First-principles data

Task: estimate the HSE06+D3 result for YAlAs2 (I-42d).
Answer: computed least direct gap 0.45 eV, computed band gap with spin-orbit coupling 0.42 eV, density 4.94 g/cm³ and energy above competing phases 321 meV/atom

Q: What does HSE06 hybrid DFT give for Ce8BiTh3O24 (P3m1)?
A: The computed least direct gap is 1.73 eV.

Q: What does HSE06 hybrid DFT give for NaMgAl₃TiSi₂O₁₂ (C2, No. 5)?
A: The computed least direct gap is 5.37 eV.

Task: estimate the HSE06 hybrid DFT result for KVTeO$_{5}$ (P2$_{1}$/c).
Answer: computed least direct gap 4.47 eV

Q: What does HSEsol give for AgCd$_{2}$InSe$_{4}$ (I$\bar{4}$2m)?
A: The computed least direct gap is 1.11 eV, the density is 5.76 g/cm³ and the energy above competing phases is 1 meV/atom.

Q: What does HSE06+D3 give for BaAgCuTe$_{2}$ (Pnma)?
A: The computed least direct gap is 1.36 eV, the computed band gap with spin-orbit coupling is 1.18 eV, the density is 7.10 g/cm³ and the energy above competing phases is 3 meV/atom.

Task: estimate the HSE06 hybrid DFT result for Th$_{2}$HfO$_{6}$ (Immm).
Answer: computed least direct gap 5.69 eV

Q: What does HSE06 hybrid DFT give for NaAlO$_{2}$ (sodium aluminate) (P4$_{1}$2$_{1}$2)?
A: The computed least direct gap is 5.46 eV.

Q: What does HSE06 hybrid DFT give for PdSb2(PO4)2(P2O7)2 (R-3)?
A: The computed least direct gap is 1.15 eV and the computed band gap with spin-orbit coupling is 1.04 eV.

Q: What does HSE06 hybrid DFT give for C$_{3}$F$_{4}$ (Pbcn)?
A: The computed least direct gap is 6.75 eV.

Task: estimate the HSE06 hybrid DFT result for Bi$_{2}$TeO$_{6}$ (Cmce).
Answer: computed least direct gap 2.86 eV and computed band gap with spin-orbit coupling 2.82 eV

Task: estimate the HSE06+D3 result for Au4Sb4P8IF47 (P1).
Answer: computed least direct gap 4.09 eV, computed band gap with spin-orbit coupling 3.99 eV, density 3.93 g/cm³ and energy above competing phases 147 meV/atom

Task: estimate the HSE06 hybrid DFT result for Zn(NH$_{2}$)F (P2$_{1}$2$_{1}$2$_{1}$).
Answer: computed least direct gap 5.52 eV

Q: What does HSE06 hybrid DFT give for BaSnSeS (P21/c)?
A: The computed least direct gap is 2.19 eV and the computed band gap with spin-orbit coupling is 2.09 eV.

Task: estimate the HSE06 hybrid DFT result for Zn$_{2}$Be$_{2}$Se$_{3}$S (Pmn2$_{1}$).
Answer: computed least direct gap 3.67 eV

Task: estimate the HSE06 hybrid DFT result for Ga$_{3}$BO$_{6}$ (Pnma).
Answer: computed least direct gap 5.08 eV

Task: estimate the HSE06 hybrid DFT result for RbLa$_{3}$Hf$_{4}$Sb$_{2}$Te$_{2}$O$_{24}$ (P$\bar{3}$).
Answer: computed least direct gap 5.06 eV

Q: What does HSE06 hybrid DFT give for Li$_{2}$La$_{8}$Si$_{6}$O$_{24}$(O$_{2}$) (P$\bar{6}$)?
A: The computed least direct gap is 5.30 eV and the computed band gap with spin-orbit coupling is 5.02 eV.

Q: What does r2SCANh give for LiZn$_{5}$V$_{5}$O$_{17}$(SO$_{4}$) (P1)?
A: The computed least direct gap is 3.75 eV and the energy above competing phases is 26 meV/atom.

Task: estimate the r2SCAN+U+rVV10 result for CuVMoO$_{6}$ (P$\bar{1}$).
Answer: computed least direct gap 0.88 eV

Q: What does HSE06 hybrid DFT give for ordered In$_{0.5}$Al$_{0.5}$As (R3m)?
A: The computed least direct gap is 1.39 eV and the computed band gap with spin-orbit coupling is 1.26 eV.

Task: estimate the HSE06 hybrid DFT result for Rb$_{2}$Zn$_{3}$Se$_{4}$ (Ibam).
Answer: computed least direct gap 3.05 eV, density 4.54 g/cm³ and energy above competing phases -18 meV/atom

Task: estimate the r2SCAN meta-GGA result for LiWO2 (P-1).
Answer: computed least direct gap 1.29 eV

Task: estimate the HSE06 hybrid DFT result for CaSc$_{2}$S$_{4}$ (Pnma).
Answer: computed least direct gap 2.26 eV